Calculated properties

Cr3Co(001) surface (Cmcm, #63), 6.0 Å film by DFT-r2SCAN (remark: doubtful) → electronic DOS in a window of about ±0.2 eV centered on the Fermi energy 0.896 states/eV per atom, DOS spin polarization near EF 31.06 %, largest atomic spin magnetic moment 2.807 μ_B
MgSc4Ag, (101)-cut slab, about 13 Å thick by vdW-DF-C09 → electronic DOS in a window of about ±0.2 eV centered on the Fermi energy 1.718 states/eV per atom
Hf4ZnInC2(11-20) surface (P-6m2, #187), 6.5 Å film by DFT-PBEsol → electronic DOS in a window of about ±0.2 eV centered on the Fermi energy 0.653 states/eV per atom
Ti2Ni3(001) surface (Cmcm, #63), 8.5 Å film by DFT-PBEsol → electronic DOS in a window of about ±0.2 eV centered on the Fermi energy 0.831 states/eV per atom
PtAu5(010) surface (Cmmm, #65), 11.9 Å film by r2SCAN+SOC (remark: doubtful: the k-mesh, or the interpolation on it, may be too coarse) → electronic DOS in a window of about ±0.2 eV centered on the Fermi energy 0.335 states/eV per atom
IrZnIn2 (P63/mmc), (0001) surface, 8.6 Å film by HSE12 → electronic DOS in a window of about ±0.2 eV centered on the Fermi energy 0.347 states/eV per atom
PdNi2Zn3, (110)-cut slab, about 8 Å thick, with Pt for the outermost Ni by DFT-r2SCAN (remark: doubtful) → electronic DOS in a window of about ±0.2 eV centered on the Fermi energy 0.475 states/eV per atom
Zr2TiIr2In3 (Amm2), (010) surface, 6.4 Å film by DFT (LDA) → electronic DOS in a window of about ±0.2 eV centered on the Fermi energy 0.872 states/eV per atom
WRu3(100) surface (I4/mmm, #139), 3.8 Å film by r2SCAN+SOC → electronic DOS in a window of about ±0.2 eV centered on the Fermi energy 1.473 states/eV per atom
Ti4MoN4(100) surface (I4/m, #87), 6.6 Å film by DFT-r2SCAN → electronic DOS in a window of about ±0.2 eV centered on the Fermi energy 0.589 states/eV per atom
Ir2Rh (P-3m1, #164) by DFT-PBEsol → electronic DOS in a window of about ±0.2 eV centered on the Fermi energy 0.992 states/eV per atom, mean Fermi velocity ⟨vF⟩ 6.283 10⁵ m/s
TiNb2C (P63/mmc, #194) by DFT-PBEsol → electronic DOS in a window of about ±0.2 eV centered on the Fermi energy 1.138 states/eV per atom
Ti5MnRh4(101) surface (P4/mmm, #123), 11.6 Å film by DFT-PBEsol → electronic DOS in a window of about ±0.2 eV centered on the Fermi energy 0.828 states/eV per atom, DOS spin polarization near EF 2.24 %, largest atomic spin magnetic moment 0.656 μ_B
ScGeSe3 (Cmc21, #36) by rVV10 → electronic DOS in a window of about ±0.2 eV centered on the Fermi energy 0.337 states/eV per atom
TiVMoCo(110) surface (F-43m, #216), 4.2 Å film by DFT-HSE06 → electronic DOS in a window of about ±0.2 eV centered on the Fermi energy 0.622 states/eV per atom
V9Mo2(110) surface (C2/m, #12), 4.0 Å film by DFT-PBEsol → electronic DOS in a window of about ±0.2 eV centered on the Fermi energy 1.131 states/eV per atom
Mn4AlC2As (P-6m2, #187) by DFT-HSE06 → electronic DOS in a window of about ±0.2 eV centered on the Fermi energy 0.307 states/eV per atom, DOS spin polarization near EF -5.08 %, largest atomic spin magnetic moment 2.784 μ_B
TaCoTe2 (P21/c, #14), two-dimensional (2D) nanosheet, 1 layer by r2SCAN+rVV10 → electronic DOS in a window of about ±0.2 eV centered on the Fermi energy 0.427 states/eV per atom
Ca6Pd2Ge(10-10) surface (P-62m, #189), 13.4 Å film by BEEF-vdW → electronic DOS in a window of about ±0.2 eV centered on the Fermi energy 0.822 states/eV per atom
iron monosilicide (FeSi), (110)-cut slab, about 14 Å thick by TASK → electronic DOS in a window of about ±0.2 eV centered on the Fermi energy 0.264 states/eV per atom
YIrPtSi2(100) surface (P4/nmm, #129), 6.1 Å film by HSE12 → electronic DOS in a window of about ±0.2 eV centered on the Fermi energy 0.570 states/eV per atom
Pd2Au6Al(110) surface (C2/m, #12), 5.8 Å film by DFT-HSE06 (remark: doubtful) → electronic DOS in a window of about ±0.2 eV centered on the Fermi energy 0.225 states/eV per atom
NbSn2S6 (R-3) by rMGGAC → electronic DOS in a window of about ±0.2 eV centered on the Fermi energy 0.257 states/eV per atom
SrAgCu, (11-20)-cut slab, about 11 Å thick, with Cd for the outermost Ag by DFT-PBEsol (remark: doubtful) → electronic DOS in a window of about ±0.2 eV centered on the Fermi energy 0.488 states/eV per atom